- a Si vacancy near the interface of SiO2 on 4H-SiC(11-20), 5.3 Å into the 4H-SiC from interface 2, at a site bonded to 4 C: TASK (remark: one site in one model; the defect moves or rebonds away from this site; the same calculation in HSE06 missed its lab check) defect level (+2/+1) above E_V of 4H-SiC 1.06 eV, defect level (+1/0) above E_V of 4H-SiC 1.61 eV, defect level (0/-1) above E_V of 4H-SiC 1.00 eV
- a C dangling bond (backed by three Si) with added F near the interface of Al2O3 on 4H-SiC(0001), 1.0 Å into the 4H-SiC from interface 2, the C face, (000-1), of 4H-SiC against Al2O3: TASK (remark: one site in one model; a lower structure may be missing; the passivant doesn't stay bonded at the defect; the defect moves or rebonds away from this site; the same calculation in HSE06 missed its lab check) defect level (0/-1) above E_V of 4H-SiC 0.30 eV, defect level (-1/-2) above E_V of 4H-SiC 0.52 eV